LAK on r²SCAN geometries predicts that a Zn atom (neighbours O at 1.80, 1.85 and 1.99 Å; nearest metal Zn at 2.85 Å; 2.4 Å from the defect) at an O vacancy (charge +2; the missing O was bonded to 2 In, 1 Ga and 1 Zn; nearest metals In at 2.3 Å, Zn at 2.4 Å, In at 2.4 Å, Ga at 2.7 Å and Zn at 3.2 Å) in amorphous InGaZnO4 (cooled at 3 K/ps) (remark: such values missed their lab check; a learned potential made the glass; the sign means little, as η is near 1) has a C_Q(⁶⁷Zn) of 52.4 MHz and an EFG tensor asymmetry of 0.85.